ωB97X-D3(BJ) run on gaseous triaz⁺, singlet, cation of: the neutral radical of the 1,3-diisopropyltriazenido ligand finished: C-H bond length = 1.100 Å, shortest C-C bond length = 1.518 Å, longest C-C bond length = 1.523 Å, C-N bond length = 1.524 Å, N-N bond length = 1.168 Å